Computed values

With transition-state theory on rev-vdW-DF2//r²SCAN+rVV10, we obtain for the reaction MoO2Cl2 → MoO2Cl* + Cl* at a full inhibitor layer of (dimethylamino)trimethylsilane (bound by SiMe3(NMe2) → SiC5H14N* + ½ H2; 2.0 per nm²), less one molecule per cell, on bare Co(0001) surface (surface cell area 1.47 nm², p = 10 Pa) (remark: not checked against measurements; an upper limit; with estimated vibrations) a log10 of the site-normalized net reaction rate in s⁻¹ at 250 °C, with competing channels neglected of 4.2, a log10 of the site-normalized net reaction rate in s⁻¹ at 400 °C, with competing channels neglected of 4.2 and a log10 of the site-normalized net reaction rate in s⁻¹ at 550 °C, with competing channels neglected of 4.0. With transition-state theory on r²SCAN+rVV10, we obtain for the reaction AlMe2(OiPr) → C5H12AlO* + H* (by C-H scission, with the H going to the surface's N; AlMe2(OiPr) = isopropoxodimethylaluminium) on clean TiN(100) (surface cell area 1.16 nm², p = 10 Pa) (remark: this method missed its lab check on sticking probabilities; the product can fall back, so it assumes a further step that takes 1 s) a log10 of the site-normalized net reaction rate in s⁻¹ at 150 °C, with competing channels neglected of -15.1, a log10 of the site-normalized net reaction rate in s⁻¹ at 250 °C, with competing channels neglected of -12.3, a log10 of the site-normalized net reaction rate in s⁻¹ at 350 °C, with competing channels neglected of -10.5 and a log10 of the site-normalized net reaction rate in s⁻¹ at 450 °C, with competing channels neglected of -9.1. Calculations on the reaction MoOF4 → MoOF3* + F* on bare W(110) surface (surface cell area 1.13 nm², p = 10 Pa) with transition-state theory on rev-vdW-DF2//r²SCAN+rVV10 (remark: this method missed its lab check on sticking probabilities; a lower path may exist; other bonds change too; the adsorbed molecule has a nearly broken bond; with estimated vibrations) yield a log10 of the site-normalized net reaction rate in s⁻¹ at 150 °C, with competing channels neglected of 4.3, a log10 of the site-normalized net reaction rate in s⁻¹ at 250 °C, with competing channels neglected of 4.2, a log10 of the site-normalized net reaction rate in s⁻¹ at 350 °C, with competing channels neglected of 4.2 and a log10 of the site-normalized net reaction rate in s⁻¹ at 450 °C, with competing channels neglected of 4.0. Calculations on the reaction [C5HF6O2]* + HfCp(NMe2)3 → NMe2* + [C5HF6O2]Hf(C5H5)(NMe2)2* (HfCp(NMe2)3 = (cyclopentadienyl)tris(dimethylamido)hafnium) at a full inhibitor layer of hexafluoroacetylacetone (enol) (bound by Hhfac → C5HO2F6* + ½ H2; 2.5 per nm²) on bare Ru(0001) (1.57 nm² cell, gas at 10 Pa) with transition-state theory on rev-vdW-DF2//r²SCAN+rVV10 (remark: not checked against measurements; from a constrained structure, not a true saddle; the final products' energy is unknown; with estimated vibrations) yield a log10 of the site-normalized net reaction rate in s⁻¹ at 150 °C, with competing channels neglected of -47.4, a log10 of the site-normalized net reaction rate in s⁻¹ at 250 °C, with competing channels neglected of -39.7 and a log10 of the site-normalized net reaction rate in s⁻¹ at 350 °C, with competing channels neglected of -34.4. With transition-state theory on r²SCAN+rVV10, we obtain for the reaction Ru(EtCp)2 → Ru(EtCp)* + EtCp* (Ru(EtCp)2 = bis(ethylcyclopentadienyl)ruthenium) at a full inhibitor layer of butylphosphonic acid (bound by BuPO3H2 → PC4H10O3* + ½ H2; 5.9 per nm²), less one molecule per cell, on bare Mo(110) surface (surface cell area 1.54 nm², p = 10 Pa) (remark: not checked against measurements; a surface atom is drawn up, over an unknown barrier; from a constrained structure, not a true saddle; its electronic state is in doubt; the final products' energy is unknown; the reference layer relaxed to a lower form; with estimated vibrations) a log10 of the site-normalized net reaction rate in s⁻¹ at 150 °C, with competing channels neglected of -100.6, a log10 of the site-normalized net reaction rate in s⁻¹ at 250 °C, with competing channels neglected of -81.6 and a log10 of the site-normalized net reaction rate in s⁻¹ at 350 °C, with competing channels neglected of -68.7. Calculations on the reaction O-[C4H12NSi]* + HfI4 → O-HfI3* + [C4H12NSi]I at a full inhibitor layer of bis(dimethylamino)dimethylsilane (bound by SiMe2(NMe2)2 + H* → SiC4H12N* + C2H7N; 1.7 per nm²), less one molecule per cell, on amorphous HfO2 with 6.7 OH per nm² (1.19 nm² cell, gas at 10 Pa) with transition-state theory on HSE06-D3(BJ)//r²SCAN+rVV10 (remark: not checked against measurements; one patch of a glass that a learned potential made; with estimated vibrations) yield a log10 of the site-normalized net reaction rate in s⁻¹ at 150 °C, with competing channels neglected of -6.4, a log10 of the site-normalized net reaction rate in s⁻¹ at 250 °C, with competing channels neglected of -2.7 and a log10 of the site-normalized net reaction rate in s⁻¹ at 350 °C, with competing channels neglected of -0.7. With transition-state theory on r²SCAN+rVV10, we obtain for the reaction MoCl5 → MoCl4* + Cl* at a full inhibitor layer of acetylacetone (enol) (bound by Hacac + OH* → C5H7O2* + H2O; 3.0 per nm²) on hydroxylated m-ZrO$_{2}$($\bar{1}$11) surface (4.5 bridging OH/nm²) (surface cell area 1.33 nm², p = 10 Pa) (remark: not checked against measurements; an unconfirmed saddle; the adsorbed precursor is ionized, so this holds only at about one per cell; the product can fall back, so it assumes a further step that takes 1 s; with estimated vibrations) a log10 of the site-normalized net reaction rate in s⁻¹ at 250 °C, with competing channels neglected of -14.2, a log10 of the site-normalized net reaction rate in s⁻¹ at 400 °C, with competing channels neglected of -14.2 and a log10 of the site-normalized net reaction rate in s⁻¹ at 550 °C, with competing channels neglected of -14.1. With transition-state theory on r²SCAN+rVV10, we obtain for the reaction O-H* + AlMe2(OiPr) → O-AlMe2* + iPrOH (AlMe2(OiPr) = isopropoxodimethylaluminium) at a full inhibitor layer of acetic acid (bound by AcOH + OH* → C2H3O2* + H2O; 3.4 per nm²), less one molecule per cell, on a-SiO$_{2}$ with an OH site density of 4.1 sites/nm² (surface cell area 1.45 nm², p = 10 Pa) (remark: not checked against measurements; one patch of a glass that a learned potential made; the slab has a lower form; with estimated vibrations) a log10 of the site-normalized net reaction rate in s⁻¹ at 150 °C, with competing channels neglected of 4.4, a log10 of the site-normalized net reaction rate in s⁻¹ at 250 °C, with competing channels neglected of 4.3 and a log10 of the site-normalized net reaction rate in s⁻¹ at 350 °C, with competing channels neglected of 4.2.